Crystal	Symmetry	Method	Width of the hyperbolic region [eV]	Mean ε2 over 800–2500 nm (interband only, no Drude term)
In9Ag2Ba	No. 191	r2SCAN	0.00	68
Ga3Ir2Ca	No. 63	r2SCAN	0.00	41
CuMnSb2	No. 164	r2SCAN	0.00	45
ZrMg3Sc2	No. 123	r2SCAN	0.00	28
La2MgCu4Zn3	P-4m2	r2SCAN	0.00	48
Al8Mn4Hf	No. 139	r2SCAN	0.00	41
CrNbTa2	No. 123	r2SCAN	0.00	34
Sn3Pt2Sc3	No. 189	r2SCAN	0.00	46
IrRh3V12	No. 47	r2SCAN	0.00	69
Ni12GeB5	No. 71	r2SCAN	0.00	55
Ga7AuLa2	No. 115	r2SCAN	0.00	53
RhNiCaP2	No. 139	r2SCAN	0.06	33
Zn5Au3Sr2	No. 115	r2SCAN	0.00	42
CaPtInGa	C2/m	r2SCAN	0.00	26
La2PdIn	P4/mmm	r2SCAN	0.00	34
Ca2ZnIn	P4/mmm	r2SCAN	0.00	37